rhombohedral PdAuBi₆ (space group No. 148), (112̄0) facet, 7.0 Å thick / DFT (r2SCAN) / calculated VBM–CBM gap: 0.0 eV
tetragonal YSc₂Al (space group No. 99) / hybrid DFT (HSE06) / calculated VBM–CBM gap: 0.0 eV